Computed values

optB88-vdW predicts that the (001) facet of Sc₂ZnN (space group Cmcm, No. 63) (4.4-Å-thick slab) has a mean density of states in a window of roughly ±0.2 eV centred on E_F of 0.813 states/eV per atom.
r2SCAN+SOC gives a Si-for-Sn substitution (site 3 of 3) in Sn₃Ge₁₃ (space group Cm, No. 8) (1 in every 6 substituted) (remark: doubtful: it includes the strain energy of another functional's geometry) a ΔE_sub of -0.05 eV.